DFT results

At the DFT-r2SCAN level, ZnSiAsP in I2_12_12_1, orthorhombic shows a net moment of 0.00 μB/atom. According to DFT-r2SCAN, Cu3Ni6Co2 in R-3m, rhombohedral (remark: the magnetic order is undecided) has a net moment of 0.66 μB/atom.